Simulation summary

GeAsP [P2_1] was studied in r2SCAN+rVV10, where its absolute value of eQV_zz/h at the arsenic nucleus equals 98.0 MHz, its highest-frequency As NQR line equals 54.7 MHz, its electric field gradient V_zz at P equals -6.89 ×10²¹ V/m² and its η_Q(P) equals 0.54.